* C14H17N5O in P-1, No. 2: r2SCAN+rVV10 mean Bader basin volume (C) 9.0 Å³, mean Bader basin volume (H) 6.7 Å³, mean Bader basin volume (O) 12.5 Å³, mean Bader basin volume (N) 13.5 Å³
* stannite Cu2HgSnSe4 in I-42m, No. 121: DFT (r2SCAN) mean Bader basin volume (Cu) 15.6 Å³, mean Bader basin volume (Hg) 26.6 Å³, mean Bader basin volume (Sn) 22.4 Å³, mean Bader basin volume (Se) 29.3 Å³
* La2V2N5 in P1, No. 1: DFT (r2SCAN) mean Bader basin volume (La) 18.5 Å³, mean Bader basin volume (V) 8.1 Å³, mean Bader basin volume (N) 14.2 Å³
* TaFe4Ni in F-43m: DFT (r2SCAN) mean Bader basin volume (Ta) 14.4 Å³, mean Bader basin volume (Fe) 11.9 Å³, mean Bader basin volume (Ni) 13.2 Å³
* TaMo2B4 in Immm, No. 71: DFT (r2SCAN) mean Bader basin volume (Ta) 10.9 Å³, mean Bader basin volume (Mo) 12.8 Å³, mean Bader basin volume (B) 8.0 Å³
* MgSe2O7 in P-1, No. 2: DFT (r2SCAN) mean Bader basin volume (Mg) 4.7 Å³, mean Bader basin volume (Se) 8.5 Å³, mean Bader basin volume (O) 16.9 Å³
* CsNb4Br11 in Pmma, No. 51: r2SCAN+rVV10 mean Bader basin volume (Cs) 37.3 Å³, mean Bader basin volume (Nb) 14.5 Å³, mean Bader basin volume (Br) 30.8 Å³
* Na5Au3 in I4/mcm, No. 140: DFT (r2SCAN) mean Bader basin volume (Na) 10.2 Å³, mean Bader basin volume (Au) 44.4 Å³
* Li2Pd3Al in P-3m1, No. 164: DFT (r2SCAN) mean Bader basin volume (Li) 2.9 Å³, mean Bader basin volume (Pd) 22.2 Å³, mean Bader basin volume (Al) 6.6 Å³
* Ti5Ga2Sn in I4/mcm: DFT (r2SCAN) mean Bader basin volume (Ti) 13.2 Å³, mean Bader basin volume (Ga) 21.9 Å³, mean Bader basin volume (Sn) 29.7 Å³
* Y3Zn2Si4 in C2/m, No. 12: DFT (r2SCAN) mean Bader basin volume (Y) 16.0 Å³, mean Bader basin volume (Zn) 18.1 Å³, mean Bader basin volume (Si) 22.1 Å³
* Ta3InC2 in P6_3/mmc, No. 194: DFT (r2SCAN) mean Bader basin volume (Ta) 13.4 Å³, mean Bader basin volume (In) 21.3 Å³, mean Bader basin volume (C) 11.2 Å³
* Tl3NpSe4 in C2/c, No. 15: r2SCAN+rVV10 mean Bader basin volume (Tl) 29.3 Å³, mean Bader basin volume (Np) 20.8 Å³, mean Bader basin volume (Se) 32.2 Å³
* La4P2Cl3 in P-3m1, No. 164: r2SCAN+rVV10 mean Bader basin volume (La) 23.3 Å³, mean Bader basin volume (P) 31.2 Å³, mean Bader basin volume (Cl) 31.2 Å³
* Ca2YW2O8(AsO4) in I4_1/a, No. 88: DFT (r2SCAN) mean Bader basin volume (Ca) 11.6 Å³, mean Bader basin volume (Y) 11.9 Å³, mean Bader basin volume (W) 9.7 Å³, mean Bader basin volume (As) 7.0 Å³, mean Bader basin volume (O) 13.6 Å³
* YPd2In2 in P4/nmm, No. 129: DFT (r2SCAN) mean Bader basin volume (Y) 17.4 Å³, mean Bader basin volume (Pd) 23.3 Å³, mean Bader basin volume (In) 21.3 Å³